Calculations on P (Cmce) (black-phosphorus-type structure, axes a < c < b, in tension along [010], other stresses relaxed) with r2SCAN+rVV10 (remark: past the first instability in r2SCAN+rVV10) yield a minimum P–P distance at maximum stress among atoms that are neighbors in the unstrained crystal of 2.21 angstrom and a d_max(P–P) at peak stress over the neighbour pairs of the undeformed lattice of 2.26 angstrom.